Computed values

Crystal	Symmetry	Method	Permittivity at 633 nm (ε1)	Permittivity at 633 nm (ε2)
NpPtPH	#156	DFT (r2SCAN)	4.8	12
Ba3Pd4Bi2As2	#164	r²SCAN+rVV10	1.6	9.6
TiCuGa2	P4/mmm	DFT (r2SCAN)	7.6	17
TiFe2Ir	#123	DFT (r2SCAN)	2.8	34
Ba2MgIn7	#115	DFT (r2SCAN)	-2.4	24
Rh2Al9	#14	DFT (r2SCAN)	3.6	28
Pd6AuAs	C2/m	DFT (r2SCAN)	-8.4	18
discandium carbide	#162	DFT (r2SCAN)	0.07	16